Task: estimate the HSE06 result for GeMn2F6 [P-31m, trigonal].
Answer: volume 14.0 Å³/atom

Q: What does r2SCAN give for HfCoSi [Pnma, orthorhombic] (+1% biaxial strain in the (010) plane)?
A: The DOS within ~0.4 eV of EF is 0.638 states/eV per atom, the total energy per atom referenced to zero strain is 2.800 meV per atom and the avg. in-plane stress (+ = tension) is 3.198 GPa.

Task: estimate the LDA result for Heusler FeCo2Ge [Fm-3m] (-2% biaxial strain in the (110) plane).
Answer: computed bandgap energy 0.00 eV

Q: What does r2SCAN give for ordered MgMnS1.5Se0.5 [Cm, monoclinic] (+1% uniaxial strain along [001])?
A: The total magnetic moment per atom is 0.00 μB/atom.

Q: What does LAK give for CsIBr6 [P-1] (started as P-1) (remark: doubtful: it includes the strain energy of another functional's geometry)?
A: The enthalpy of formation is -0.80 eV per atom.

Q: What does PBEsol+DMFT give for CrCo2 [Cm, monoclinic]?
A: The highest long-lived on-site d-electron moment in the paramagnetic (PM) phase is 0.297 μ_B, the largest instantaneous d-shell magnetic moment is 2.043 μ_B and the quasiparticle mass renormalisation is 1.520.

Task: estimate the r2SCAN result for Cr4CP3 [C2] (at 8 GPa).
Answer: volume 10.4 Å³/atom

Q: What does EV93 give for y-Y2Si2O7?
A: The electron effective mass is 0.55 m_e.

Q: What does sX-LDA give for Fr2NaLiSe2 [P-4m2]?
A: The computed direct band gap is 2.261 eV and the median photon energy of the optical transitions is 5.731 eV.

Task: estimate the TASK result for NaGaS2 [I-42d] (on the lattice of AgGaS2).
Answer: electron effective mass 0.75 m_e

Q: What does PBEsol give for Ba2TeSe2 [I4/mmm]?
A: The elastic stiffness c33 is 88.56 GPa and the elastic stiffness c44 is -7.05 GPa.

Q: What does HSEsol give for TiCo4Ge3 [I4/mmm, tetragonal]?
A: The total magnetic moment per atom is 0.48 μB/atom.

Q: What does MACE-MPA-0 (machine-learned potential) give for Mo5Cu [C2/m, monoclinic]?
A: The softest optical mode frequency at q = 0 (negative if unstable) is -78.47 cm^-1.

Task: estimate the SevenNet-l3i5 (machine-learned potential) result for ordered Al0.5Ga0.5B2 [Immm, orthorhombic].
Answer: volume 9.0 Å³/atom

Q: What does PET-OMAD-S (machine-learned potential) give for Ni2B [I4/mcm, tetragonal] (+1% uniaxial strain along [001], other dimensions held)?
A: The total energy per atom referenced to zero strain is 1.003 meV per atom and the tension-positive uniaxial stress is 3.721 GPa.

Task: estimate the PBEsol result for ordered Sr3As1.5P0.5 [Cm, monoclinic].
Answer: electron effective mass 0.43 m_e